According to LDA, ScAl3N4 [P3m1] has an average electron effective mass of 0.95 m_0.

According to LDA, monoclinic Nb₅Ta [P2/m, No. 10] (on the lattice of TaW5) has an average nearest-neighbour interatomic distance of 2.724 angstrom and a ⟨d⟩ from the Nb site to its 8 NNs of 2.734 angstrom.